Ru(0001)/double-layer graphene coincidence interface containing S, one solute in every 0.82 nm², 13:16 surface cells coincident, 13.9° twist, graphene lattice strained by -1% and -1% by rev-vdW-DF2 (remark: the same calculation in r2SCAN missed its lab check; an idealized interface, with no sites tried inside the graphene) -> Δ(2γ_int) per solute atom in the Rice-Wang model, solute on the Ru fracture surface (negative = embrittling) -2.03 eV
C impurity at the bcc-W Σ19(116)[1-10] STGB, 1 solute atom per 0.62 nm² by r2SCAN meta-GGA (remark: only its sign was checked against measurements; the host has moments that may be an artifact) -> free-surface minus interface segregation energy per solute atom (Rice-Wang, negative = embrittling), with the most stable site on either fracture surface -0.76 eV, Δ(2γ_int), solute at its most stable site on either fracture surface -0.20 J/m^2
Si-for-Cu substitution at the coincidence-site-lattice interface of θ-CuAl2(001) (Al-terminated) and TaN(0001) (WC-type, N-terminated), area per solute 1.08 nm², supercell with 3:15 surface cells, rotation angle 15°, in-plane strains in TaN of 0.1% and -3.7% by r2SCAN meta-GGA (remark: this method missed its lab check; an idealized interface, with no sites tried inside the TaN; may depend strongly on the coverage; the conductor would break within itself first; the fracture surfaces are metastable) -> free-surface minus interface segregation energy per solute atom (Rice-Wang, negative = embrittling), with the solute on the CuAl2 fracture surface -0.21 eV, change in work of separation per unit area, solute on the CuAl2 fracture surface -0.03 J/m^2
fcc Au symmetric tilt Σ5 (210)/[001] GB with S solute, 1 solute atom per 0.76 nm² by DFT (PBEsol) (remark: only its sign in r2SCAN was checked against measurements) -> Rice-Wang embrittlement energy per solute atom, signed negative for embrittlers and positive for cohesion enhancers, solute not redistributed after cleavage -0.81 eV
manganese substituting for scandium at the coincidence interface of Al3Sc(111) with two graphene layers, one solute in every 0.87 nm², 3:16 surface cells coincident, 30° twist, graphene lattice strained by 1.8% and 1.8% by r²SCAN+rVV10 (remark: the same calculation in r2SCAN missed its lab check; an idealized interface, with no sites tried inside the graphene) -> free-surface minus interface segregation energy per solute atom (Rice-Wang, negative = embrittling), with the solute on the Al3Sc fracture surface 0.00 eV, change in work of separation per unit area, solute on the Al3Sc fracture surface 0.00 J/m^2
Zr at the Σ11 (113)[1-10] symmetric tilt grain boundary of fcc Al, 1 solute atom per 0.93 nm² by r2SCAN meta-GGA (remark: only its sign was checked against measurements; may depend on the cell's size) -> free-surface minus interface segregation energy per solute atom (Rice-Wang, negative = embrittling), with the most stable site on either fracture surface 0.33 eV, Δ(2γ_int), solute at its most stable site on either fracture surface 0.06 J/m^2
Cr atom at the Mo/Ta coincidence interface with Mo(110) ∥ bcc Ta(110), Γ = 1/0.63 atoms/nm², 9:8 interface supercell, twisted by 19.5°, Ta lattice strained 1.1% and 1.1% by r2SCAN meta-GGA (remark: this method missed its lab check; an idealized interface, with no sites tried inside the Ta; an atom of the conductor has entered the other material) -> Δ(2γ_int) per solute atom in the Rice-Wang model, solute on the Mo fracture surface (negative = embrittling) -0.70 eV, segregation-induced change in ideal work of fracture per unit area, solute ending up on the Mo fracture surface -0.18 J/m^2
IrAl(110) / SiO2(0001) α-quartz (O-terminated) coincidence interface containing interstitial C, area per solute 1.27 nm², supercell with 10:6 surface cells, rotation angle 0°, in-plane strains in SiO2 of 1.4% and -0.6% by RPBE (remark: the same calculation in r2SCAN missed its lab check; an idealized interface, with no sites tried inside the SiO2; the partner has distorted; the conductor would break within itself first; the fracture surfaces are metastable; the bare oxygen-rich face may have a lower form) -> free-surface minus interface segregation energy per solute atom (Rice-Wang, negative = embrittling), with the solute on the IrAl fracture surface 0.51 eV
Ag substituting for Si at the coincidence interface of Si-terminated CoSi2(111) with Ta-terminated WC-type TaN(0001), one solute atom per 0.86 nm², matched at 7:12 surface cells, rotated by 10.9°, TaN strained by -2.2% and -2.2% by DFT (PBEsol) (remark: the same calculation in r2SCAN missed its lab check; an idealized interface, with no sites tried inside the TaN; the conductor would break within itself first) -> free-surface minus interface segregation energy per solute atom (Rice-Wang, negative = embrittling), with the solute on the CoSi2 fracture surface -0.19 eV
Ta substituting for Si at the coincidence interface of tetragonal MoSi2(110) with Ti-terminated TiN(111), one solute atom per 0.71 nm², matched at 4:9 surface cells, rotated by 0.1°, TiN strained by 0.9% and 0.6% by r2SCAN meta-GGA (remark: this method missed its lab check; an idealized interface, with no sites tried inside the TiN; the conductor would break within itself first) -> free-surface minus interface segregation energy per solute atom (Rice-Wang, negative = embrittling), with the solute on the MoSi2 fracture surface -0.98 eV, change in work of separation per unit area, solute on the MoSi2 fracture surface -0.22 J/m^2
Ta substituting for Si at the (112)[1-10] symmetric tilt grain boundary in C11b WSi2, one solute atom per 0.82 nm² by DFT (PBEsol) (remark: not checked against measurements) -> free-surface minus interface segregation energy per solute atom (Rice-Wang, negative = embrittling), with the most stable site on either fracture surface 0.52 eV
In segregated to the coincidence interface between Cu(111) and C-terminated 3C-SiC(-1-1-1), area per solute 0.72 nm², supercell with 13:9 surface cells, rotation angle 13.9°, in-plane strains in SiC of -1.4% and -1.4% by r2SCAN meta-GGA (remark: this method missed its lab check; an idealized interface, with no sites tried inside the SiC) -> Δ(2γ_int) per solute atom in the Rice-Wang model, solute on the Cu fracture surface (negative = embrittling) -1.11 eV, segregation-induced change in ideal work of fracture per unit area, solute ending up on the Cu fracture surface -0.25 J/m^2